Simulation summary

Task: estimate the GGA-PBE result for GaIn3As4 [Amm2, no. 38] (external pressure of 6 GPa).
Answer: longest distance from In to its first shell of neighbours 2.611 Å and change in volume -9.049 %

Task: estimate the GFN1-xTB (tight binding) result for MoV2TiN4 [P-3m1, no. 164] (P-3m1 configuration, 18% heteroatomic pairs).
Answer: volume 9.0 Å³ per atom